Calculated properties

compound; case; functional; remark; result
*CH3C(O)2CHC(CH3)O → *CH3C(O)2CHC(CH2)O + *H over Mo(110); -; rev-vdW-DF2; -; "C-H distance in the transition state (breaking bond) 1.43 Å; magnitude of the transition state's imaginary frequency (rigid slab) 879 cm-1; net Bader charge on the adsorbate in the transition state -2.26 e; zero-point correction to the forward barrier -0.12 eV"
cyclo[C(CH2CH3)(O)CHCHCHCH]* → cyclo[C(CH2CH3)(O)CHCCHCH]* + H* on Ir(211); -; rev-vdW-DF2; -; "C-H distance in the transition state (breaking bond) 1.59 Å; magnitude of the transition state's imaginary frequency (rigid slab) 889 cm-1; net Bader charge on the adsorbate in the transition state -0.67 e; zero-point correction to the forward barrier -0.19 eV"
reaction Rh(acac)(cod)* → Rh(cyclo[CH2CH2CHCHCH2CHCHCH])(acac)* + H* on Rh(111) precovered with 5.7 NH per nm²; 1.57 nm² cell, acac: acetylacetonate, cod: 1,5-cyclooctadiene; rev-vdW-DF2; -; "C-H distance in the transition state (breaking bond) 1.57 Å; magnitude of the transition state's imaginary frequency (rigid slab) 829 cm-1; net Bader charge on the adsorbate in the transition state -0.64 e; zero-point correction to the forward barrier -0.27 eV"
the reaction cyclo[C(C(CH2)(CH3))CH(O)CHC(CH2)CHCH]* + O* → cyclo[C(C(CH2)2)CH(O)CHC(CH2)CHCH]* + OH* on Ru(0001); -; rev-vdW-DF2; -; "C-H distance in the transition state (breaking bond) 1.43 Å; H-O distance in the transition state (forming bond) 1.37 Å; magnitude of the transition state's imaginary frequency (rigid slab) 1459 cm-1; net Bader charge on the adsorbate in the transition state -1.79 e; zero-point correction to the forward barrier -0.16 eV"
reaction (Cp)* → cyclo[CCHCHCHCH]* + H* on Si-terminated C49-TiSi2(021) (axes a < c < b); -; rev-vdW-DF2; -; "C-H distance in the transition state (breaking bond) 1.65 Å; magnitude of the transition state's imaginary frequency (rigid slab) 912 cm-1; net Bader charge on the adsorbate in the transition state -1.12 e; zero-point correction to the forward barrier -0.18 eV"
reaction Co(EtCp)* → Co(cyclo[C(CHCH3)CHCHCHCH])* + H* on Al/Co-terminated CoAl(110); -; rev-vdW-DF2; the program warned about an electronic state; "C-H distance in the transition state (breaking bond) 1.75 Å; magnitude of the transition state's imaginary frequency (rigid slab) 437 cm-1; net Bader charge on the adsorbate in the transition state -0.58 e; zero-point correction to the forward barrier -0.20 eV"
the reaction cyclo[CH2CH2CHCHCH]* → CpH* + H* on Si-terminated tetragonal MoSi2(112); -; rev-vdW-DF2; -; "C-H distance in the transition state (breaking bond) 1.84 Å; magnitude of the transition state's imaginary frequency (rigid slab) 444 cm-1; net Bader charge on the adsorbate in the transition state -0.79 e; zero-point correction to the forward barrier -0.20 eV"
cleavage of hydrogen from surface-bound CH3N(CH3)CH2CHN(CH2)CH3, with CH3N(CH3)CH2CHN(CH2)CH2 and H both staying adsorbed, on NiSi2(111) terminated by silicon; -; rev-vdW-DF2; the barrier may be too low, as DFT didn't follow the whole path; "C-H distance in the transition state (breaking bond) 1.84 Å; magnitude of the transition state's imaginary frequency (rigid slab) 311 cm-1; net Bader charge on the adsorbate in the transition state -1.21 e; zero-point correction to the forward barrier -0.13 eV"
*CH3C(O)CHC(O)CHO → *CH3C(O)CHC(O)CO + *H over Cu(111); -; rev-vdW-DF2; -; "C-H distance in the transition state (breaking bond) 1.68 Å; magnitude of the transition state's imaginary frequency (rigid slab) 637 cm-1; net Bader charge on the adsorbate in the transition state -0.92 e; zero-point correction to the forward barrier -0.17 eV"